Computed values

compound & symmetry & functional & result \\
\hline
orthorhombic InGa4P2N2Sb & No. 44 & PET-OMat-S (machine-learned potential) & shear modulus (Hill average) 41.61 GPa; Young's modulus (Hill average) 106.8 GPa; highest zone-centre vibration of the computed cell 511.9 cm⁻¹; Poisson's ratio (Hill average) 0.283; longitudinal speed of sound in a polycrystal 5.091 km/s; transverse speed of sound in a polycrystal 2.799 km/s \\
orthorhombic ordered Al0.25In0.75N & No. 38 & PBEsol & shear modulus (Hill average) 54.24 GPa; Young's modulus (Hill average) 143.7 GPa; energy of mixing from AlN and InN in the P42/mnm structure 55.59 meV/atom; Poisson's ratio (Hill average) 0.324; Vickers hardness (empirical estimate) 8.190 GPa; longitudinal speed of sound in a polycrystal 5.883 km/s \\